First-principles data

1. PdPtGe2 (space group Pmn2_1, No. 31): LAK (remark: doubtful: it includes the strain energy of another functional's geometry) formation energy -0.35 eV/atom
2. CsCaH3 (space group R-3m), neutral O interstitial, under -1% of biaxial strain in the (111) plane (on the ordered crystal's own axes), 45-atom cell, from the pure elements: PBE+D4 (remark: doubtful: it includes the strain energy of another functional's geometry) formation energy E_f -3.54 eV
3. MoVS3Te (space group Pm, No. 6), two-dimensional crystal, 1 layer: DFT-r2SCAN N(E) within ~0.2 eV of EF 0.348 states/eV per atom, spin polarisation near the Fermi level -46.28 %, maximum site-projected spin moment 0.836 μB
4. half-Heusler NiMnSb (space group F-43m), (110) surface, 6.3 Å film: DFT-PBE average nearest-neighbour interatomic distance 2.506 Å, slab thickness d between the centres of the outermost atoms 4.412 Å, shortest interatomic distance 2.422 Å
5. ZrCoBi (space group F-43m), (110) surface, 6.5 Å film: DFT-PBEsol average nearest-neighbour interatomic distance 2.572 Å, slab thickness d between the centres of the outermost atoms 4.782 Å, shortest interatomic distance 2.443 Å
6. W2MoCrN4 (space group P-3m1, No. 164), S_N (next to 3 Cr and 3 W), 1 in 16: LAK (remark: doubtful) N(E) within ~0.4 eV of EF 0.451 states/eV per atom
7. La2YLuO6 (space group P3m1), (11-20) surface, 3.8 Å film: DFT-PBE average nearest-neighbour interatomic distance 2.169 Å, slab thickness d between the centres of the outermost atoms 2.612 Å, shortest interatomic distance 2.113 Å
8. NiAg (space group Pm-3m, No. 221): DFT-PBEsol avg. Fermi velocity vF 2.320 10⁵ m/s, maximum site-projected spin moment 0.181 μB
9. ZrPtSiGe (space group Pmn2_1, No. 31): WC N(E) within ~0.4 eV of EF 0.401 states/eV per atom
10. TaWN2 (space group Imm2, No. 44), (100) face, 7.3 Å film: DFT-PBEsol (remark: doubtful: it includes the strain energy of another functional's geometry) surface formation energy 2.68 J m⁻²
11. CuPt-ordered GaAlAs2 (space group R3m), neutral As interstitial, 28-atom cell: SCAN total magnetization of the cell 1 μB, maximum site-projected spin moment 0.141 μB
12. ZnO, (110) film, about 10 Å thick, with Cu for the outermost Zn: DFT-PBE calculated band gap 0.00 eV
13. AlGaMgO4 (space group R3m, No. 160), Li_i^0, 28-atom cell, from the pure elements: SCAN (remark: doubtful: it includes the strain energy of another functional's geometry) formation energy E_f 1.52 eV
14. KCoMnAs2 (space group I-4m2, No. 119), (100) face, 3.8 Å film: DFT-PBEsol magnetic moment 0.91 μB per atom
15. Ta3Ga2 (space group P4/mbm, No. 127): PBE+SOC N(E) within ~0.4 eV of EF 0.368 states/eV per atom
16. Al3GaAs3Sb (space group Pm, No. 6): DFT-r2SCAN ρ 4.236 g/cm^3, average nearest-neighbour interatomic distance 2.484 Å, unit cell dimension a 5.785 Å, b 4.103 Å, c-axis length 8.212 Å, β (conventional cell) 90.07 deg
17. Hf4Zr2CN5 (space group Cm, No. 8): PET-OMat-S (machine-learned potential) bulk modulus B0 242 GPa
18. ZrHfBr4Cl2 (space group C2/m, No. 12): DFT (LDA) N(E) within ~0.4 eV of EF 0.328 states/eV per atom
19. Mo3Co3Sn2Si2 (space group Pm, No. 6): DFT-r2SCAN average distance from Sn to the nearest atom 2.455 Å
20. LiP5 (space group Pna2_1, No. 33), (100) face, 5.2 Å film: DFT-PBE surface formation energy 0.60 J m⁻²
21. Ba2Ca2TiRuO8 (space group Amm2, No. 38): DFT-PBEsol (remark: doubtful: it includes the strain energy of another functional's geometry) formation energy -2.60 eV/atom
22. AlGa7N8 (space group P3m1, No. 156): DFT (LDA) (remark: doubtful: it includes the strain energy of another functional's geometry) energy of mixing ΔE_mix (reference states: GaN and AlN, both in space group P63mc) 2.001 meV/atom
23. CdIn2Se4 (space group I-42m), (101) surface, 10.6 Å film: HSE06@PBE calculated smallest direct gap 1.782 eV [experiment: bulk CdIn2Se4 (α, P-42m): smallest direct gap 1.73 eV (absorption edge)]
24. CoNiCu4 (space group R-3m, No. 166), Co_Ni^0, 24-atom cell, from the pure elements: PET-OMat-S (machine-learned potential) formation energy E_f 0.66 eV
25. HfTiSi2 (space group R-3m, No. 166), Nb_Ti, 1 in 8: PET-MAD-S 1.6 (machine-learned potential) substitution energy 0.37 eV
26. TiWNi4 (space group C2/m, No. 12): DFT-PBE formation energy -0.26 eV/atom
27. Cu2GaAlO4 (space group P-3m1), neutral Al-on-Cu antisite, under -1.2% of biaxial strain in the (0001) plane, 32-atom cell: DFT-PBEsol mean outward NN displacement Δr around the defect 0.020 Å, greatest distance moved by any host atom 0.025 Å
28. Y2Sc3InN6 (space group Pm): B3LYP calculated band gap 2.59 eV
29. Mo2S2SeTe (space group P3m1), neutral Mo vacancy (site 4 of 4), 36-atom cell: DFT-r2SCAN calculated HOMO-LUMO energy gap ΔEHL 0.000 eV
30. cubic double perovskite BYNO: PW91 (remark: doubtful: it includes the strain energy of another functional's geometry) formation energy -3.28 eV/atom
31. face-centered cubic platinum, (001) face, 15.9 Å film: DFT-r2SCAN (remark: doubtful: it includes the strain energy of another functional's geometry) surface formation energy 2.09 J m⁻² [experiment: Pt (Fm-3m): mean surface energy 2.28 J/m² (polycrystal)]
32. A15 niobium-tin: optB88-vdW (remark: doubtful: the average over energy may be far from the value at the Fermi level itself, and can even change the other way) N(E) within ~0.4 eV of EF 1.222 states/eV per atom